compound, space group, system, theory, remark, min. Mo-S distance at max. stress (neighbors defined at zero strain) [angstrom], longest Mo-S distance at maximum stress among pairs that are neighbours in the undeformed lattice [angstrom]
MoS2, "P63/mmc, no. 194", "2H polytype, in tension along [2-1-10], other stresses relaxed", r²SCAN+rVV10, the structure may change to another form before the highest stress, 2.34, 2.52